## W substituting for Co at the Σ3 (112)[1-10] symmetric tilt grain boundary in fluorite CoSi2, 0.96 solute atoms per nm²
RPBE results
remark: not checked against measurements
most-stable-site segregation energy, bulk CoSi₂ same-site reference, negative when bound: -1.09 eV